[GGA-PBE] TiNbN2 (P2/m): ΔEf = -1.38 eV per atom
[PET-MAD-S 1.6 (machine-learned potential)] monoclinic ordered Sc0.125Ga0.375Al0.5N (Pm, no. 6): ΔEf = -1.28 eV per atom
[GGA-PBE] C15b MgCu4Sn: ΔEf = -0.13 eV per atom
[PET-OMat-S (machine-learned potential)] PbSi3C2Ge2 (P3m1) (remark: doubtful: it includes the strain energy of another functional's geometry): ΔEf = 0.29 eV per atom